{"formula": "Si8C7Ge", "sg": "No. 25", "case": "neutral missing Si atom (site 4 of 6), simulation box of 32 atoms", "xc": "DFT-r2SCAN", "average outward relaxation of the first-neighbor shell around the defect [angstrom]": 0.192, "maximum change in position of a host atom [angstrom]": 0.203}
{"formula": "VAlO3", "sg": "P21/m", "case": "(100) surface, 9.8 Å film", "xc": "PBEsol+DMFT", "remark": "not the ground state", "calculated band gap Eg [eV]": 1.5}
{"formula": "HfPdAgIn", "sg": "F-43m", "case": "(110) surface, 11.6 Å film", "xc": "DFT (LDA)", "electronic DOS in a window of about ±0.2 eV centered on the Fermi energy [states/eV per atom]": 0.613}
{"formula": "ordered Zr0.5Ti0.5Te2", "sg": "No. 10", "case": "Bi atom occupying a Zr lattice site, sublattice concentration 1/4", "xc": "SevenNet-l3i5 (machine-learned potential)", "remark": "doubtful: it includes the strain energy of another functional's geometry", "ΔE_sub [eV]": 2.5}
{"formula": "B2 CoAl", "sg": "Pm-3m", "case": "Mo substituting for Co, 1 in 16", "xc": "PBEsol+DMFT", "maximum PM-phase persistent d-shell moment [μB]": 0.332, "largest instantaneous d-electron local moment [μB]": 1.691}
{"formula": "chalcopyrite MgSiAs2", "case": "Pd atom occupying a Si lattice site, sublattice concentration 1/16", "xc": "WC", "remark": "doubtful: the moment doesn't fit the electron count, so bands are partly filled on this k-mesh", "total spin magnetic moment of the cell [μB]": 1.592, "maximum site-projected spin moment [μB]": 0.385}
{"formula": "YRh2B2C", "case": "(100) film, about 8 Å thick, with Ir for the outermost Rh", "xc": "SG4", "electronic DOS in a window of about ±0.2 eV centered on the Fermi energy [states/eV per atom]": 0.387}
{"formula": "NaBa3Ru2O9", "sg": "P63/mmc", "xc": "DFT (LDA)", "remark": "not the ground state", "maximum site-projected spin moment [μB]": 0.872}
{"formula": "MgSnO2", "sg": "No. 25", "xc": "r2SCAN+rVV10", "cell length a [angstrom]": 3.757, "b [angstrom]": 11.41, "unit-cell edge length c [angstrom]": 4.663}
{"formula": "NiI3", "sg": "No. 150", "xc": "DFT-r2SCAN", "remark": "doubtful: it includes the strain energy of another functional's geometry", "formation energy per atom [eV atom⁻¹]": -0.1}
{"formula": "(100)-oriented La3PtTe2 surface", "sg": "No. 139", "case": "4.5 Å thick", "xc": "rev-vdW-DF2", "remark": "doubtful", "electronic DOS in a window of about ±0.2 eV centered on the Fermi energy [states/eV per atom]": 1.367}
{"formula": "Cs4CaF5", "sg": "No. 87", "xc": "DFT-r2SCAN", "cell length a [angstrom]": 11.34, "unit-cell edge length c [angstrom]": 4.501}
{"formula": "SnZnHg2S4", "sg": "No. 111", "xc": "DFT-HSE06", "calculated band gap Eg [eV]": 0.8}
{"formula": "La2RhAl4Ge2", "sg": "I4/mmm", "case": "(100) surface, 4.3 Å film", "xc": "DFT-PBEsol", "electron work function [eV]": 3.7}
{"formula": "VW3N4", "sg": "No. 44", "xc": "OFR2", "remark": "doubtful: it includes the strain energy of another functional's geometry", "formation energy per atom [eV atom⁻¹]": -0.6}
{"formula": "(110)-oriented Al2AsBi surface", "sg": "No. 122", "case": "10.6 Å thick", "xc": "PET-OMAD-S (machine-learned potential)", "surface energy γ [J/m2]": 0.6}